Computed values

With r2SCAN+rVV10, we obtain for the reaction SiH3* → SiH2* + H* (decomposition of an adsorbed fragment; the group's H moves to a surface In atom that is two bonds from its site, and its Si atom bonds to a surface As atom that is bonded to its site) at two bonded surface atoms (In-SiH3 and As-H) on otherwise clean InAs(110) (1.57 nm² cell) a Bader net atomic charge on the reacting As atom, transition state of -0.45 e, a Bader net atomic charge on the reacting Si atom, transition state of 1.86 e and a Bader net atomic charge on the reacting H atom, transition state of -0.53 e.